First-principles data

## hafnium vanadium sulfide (HfV$_{2}$S$_{6}$) (P$\bar{3}$1m)
rVV10 results
heat of formation: -1.16 eV/atom

## AgInSiS4 (I-4)
r2SCAN results
heat of formation: -0.68 eV/atom

## hafnium palladium copper silicide (HfPdCuSi$_{2}$) (I$\bar{4}$m2)
r2SCAN+rVV10 results
heat of formation: -0.61 eV/atom

## Ca2SnS4 (Pbam)
r2SCAN+D3(BJ)-ATM results
heat of formation: -1.70 eV/atom

## lithium beryllium arsenide (LiBeAs) (P6$_{3}$/mmc)
r2SCAN results
heat of formation: -0.57 eV/atom

## dizirconium silicide (I4/mcm)
PET-MAD-S 1.6 (machine-learned potential) results
heat of formation: -0.84 eV/atom
experiment: formation enthalpy = -0.723 eV/atom (CuAl2 type, 298 K)

## intermetallic Ba$_{4}$Zn$_{3}$Bi$_{3}$ (Cm)
optB86b-vdW results
remark: doubtful: it includes the strain energy of another functional's geometry
heat of formation: -0.53 eV/atom

## intermetallic Ir$_{4}$PdPt$_{3}$ (I4/mmm)
r2SCAN+rVV10 results
heat of formation: 0.14 eV/atom

## LaNRhSi (P4/nmm)
optB88-vdW results
heat of formation: -1.34 eV/atom

## tin platinum sulfide (SnPt$_{2}$S$_{6}$) (C2/m)
LDA results
remark: doubtful: it includes the strain energy of another functional's geometry
heat of formation: -0.60 eV/atom

## BCuSe$_{2}$ (C2/m)
r2SCAN+SOC results
remark: doubtful: it includes the strain energy of another functional's geometry
heat of formation: -0.13 eV/atom

## GeLi$_{2}$S$_{2}$Se$_{2}$Sr (C2)
PET-OMat-S (machine-learned potential) results
heat of formation: -1.19 eV/atom

## intermetallic Mg$_{6}$AlGa (P4/mmm)
PBEsol results
heat of formation: -0.04 eV/atom

## In7NAs6 (R3)
PBEsol results
heat of formation: -0.12 eV/atom

## intermetallic BaMg$_{2}$AgZn (I4mm)
SevenNet-l3i5 (machine-learned potential) results
heat of formation: -0.22 eV/atom

## Cu$_{2}$PbS$_{2}$Se$_{2}$Zn (Fmm2)
r2SCAN+SOC results
heat of formation: -0.43 eV/atom